Simulation summary

Compound; Case; Functional; Remark; Energy of the transition state with respect to the separated reactants [eV]; Activation barrier relative to the adsorbed state [eV]; Increase in TS energy caused by the inhibitor, relative to the uninhibited surface, each at its best site [eV]; Energy of the adsorbed products relative to the separated reactants [eV]
bare Cu(111); "reaction Ru(EtCp)2 → C14H17Ru* + H* (by C-H scission; Ru(EtCp)2 = bis(ethylcyclopentadienyl)ruthenium) at a full inhibitor layer of methanesulfonic acid (bound by MeSO3H → CH3SO3* + ½ H2; 5.4 per nm²), less one molecule per cell,, 1.48 nm² cell"; optB88-vdW//r2SCAN+rVV10; "not checked against measurements; the inhibitors move aside, over an unknown barrier; the reference layer relaxed to a lower form"; 0.94; 1.95; 0.76; 0.43